crystal, space group, case, method, remark, result, observed
iron thiogallate, #111, using the FeGa2Se4 cell parameters, HSE06, -, largest local spin magnetic moment μ_spin 3.627 μ_B, -
Cu2PbGeCl6, #148, -, r2SCAN+rVV10, -, electron effective mass 0.54 m_0, -
KYIn2Br6, R3, -, HSE06, -, C13 8.67 GPa; C33 11.63 GPa; C44 4.91 GPa; Poisson's ratio (Voigt–Reuss–Hill average) 0.372; longitudinal wave velocity of the polycrystalline aggregate 2.127 km/s; shear sound speed (polycrystalline) 0.959 km/s, -
LaEr2Ga, P4/mmm, -, PBEsol, doubtful, enthalpy of formation -0.4 eV atom⁻¹, -
Ti4Rh3Au5, #12, -, PBEsol, -, longitudinal wave velocity of the polycrystalline aggregate 4.554 km/s; shear sound speed (polycrystalline) 2.211 km/s; θ_D from elastic constants 296.8 K, -
SnGeC, P3m1, -, PBEsol, -, atomic volume 19 Å³ per atom, -
silicon carbide, #12, -, LDA, -, computed band gap 0.4 eV, "SiC (4H, P63mc): band gap = 3.26 eV (below 5 K)"
Ga3BNP3, #8, using the Ga3BNAs3 cell parameters, r²SCAN, -, ⟨d_NN⟩ 2.052 angstrom; avg. 1NN shell distance (P site) 2.309 angstrom, -
ZrNbWAl9, #42, -, r²SCAN, -, electronic density of states near the Fermi level (within about 0.4 eV) 0.181 states/eV per atom, -
NbRu2, #194, -, PET-OMat-S (machine-learned potential), -, enthalpy of formation 0.1 eV atom⁻¹, -
MoRh2Al3, #123, -, PET-OMAD-S (machine-learned potential), -, lowest zone-centre optic mode frequency (negative when imaginary) 116.3 1/cm, -
ordered GaTe0.25Se0.25S0.5, #8, ε_biax = -1% in the (100) plane, rVV10, -, ΔE vs. the undeformed cell 1.615 meV/atom; mean biaxial stress (tension positive) -1.014 GPa, -
Cu2Al3, #164, +2% uniaxial deformation along [11-20], PBEsol, -, electronic density of states near the Fermi level (within about 0.2 eV) 0.257 states/eV per atom; ΔE vs. the undeformed cell 2.409 meV/atom; uniaxial stress (tension positive) 2.457 GPa, -
Ba2CoSbO6, #225, -, SCAN, not the ground state, spin polarisation of the electronic states near the Fermi level -99.95 %; largest local spin magnetic moment μ_spin 2.994 μ_B, -
magnesium metasilicate, #155, -, GW (G0W0 from HSE06), -, computed band gap 8.7 eV, "MgSiO3 (enstatite, Pbca): band gap = 8.8 eV (300 K, normal-incidence specular reflectance)"
YAl2Ge2, #164, -, MS2, -, electronic density of states near the Fermi level (within about 0.2 eV) 0.318 states/eV per atom, -
Rb2PdH2, #139, -, r²SCAN, -, direction-averaged hole mass m_h (harmonic mean) 1.895 m_0, -
AgHfPO5, #15, -, HISS, doubtful, direction-averaged hole mass m_h (harmonic mean) 6.913 m_0, -
ordered SrPdMnSi1.5Ge0.5, #5, -, PBEsol+DMFT, -, long-time d-shell moment in the paramagnet (maximum over sites) 2.618 μ_B; maximum instantaneous local moment of a d shell 3.034 μ_B, -
ordered BaGa0.5Al0.5, #160, -, HSE06, without LO-TO splitting, maximum zone-center phonon frequency (no LO-TO splitting) 301 1/cm, -
Sr2LuWO6, C2/m, +6.75% shear strain between [100] and [010], MS1, -, electronic density of states near the Fermi level (within about 0.2 eV) 0.355 states/eV per atom, -
In3P2As, #164, -, PBEsol, -, bulk modulus B 80 GPa, -
ordered In0.2Ga0.4Al0.4P, #119, -, PBEsol, -, shear sound speed (polycrystalline) 3.514 km/s; θ_D from elastic constants 420.3 K, -
PdNiIn2, #225, -, SCAN, -, electronic density of states near the Fermi level (within about 0.2 eV) 0.372 states/eV per atom; ⟨v_F⟩ 9.290 10⁵ m/s, -
ZrAgGa5, #123, -, PET-OMat-S (machine-learned potential), -, C44 24.74 GPa; Poisson's ratio (Voigt–Reuss–Hill average) 0.381; longitudinal wave velocity of the polycrystalline aggregate 3.842 km/s; shear sound speed (polycrystalline) 1.686 km/s; θ_D from elastic constants 213.4 K, -
HgSnAs2, I-42d, -, r²SCAN, -, atomic volume 29 Å³ per atom, -
SrYZn2Ga2, P-3m1, -, HSE06, without LO-TO splitting, maximum zone-center phonon frequency (no LO-TO splitting) 204 1/cm, -
lanthanum copper oxytelluride, #129, -, r²SCAN, -, atomic volume 20 Å³ per atom, -
Na2Pd3O4, #71, -, MS1, doubtful: the cell isn't fully relaxed, atomic volume 12 Å³ per atom, -
NaScCu2Cl6, #148, -, BEEF-vdW, doubtful, direction-averaged hole mass m_h (harmonic mean) 4.002 m_0, -
PdGa, #62, -, PBEsol, -, theoretical density 9.793 g/cm³; ⟨d_NN⟩ 2.551 angstrom; length of lattice vector a 5.362 angstrom; b-axis lattice constant 4.212 angstrom; length of lattice vector c 5.290 angstrom; mean bond length between the Ga site and its 6 nearest neighbours 2.609 angstrom, -
Y2ZrN3, #164, at 16 gigapascals, PBEsol+SOC, -, electronic density of states near the Fermi level (within about 0.2 eV) 0.181 states/eV per atom, -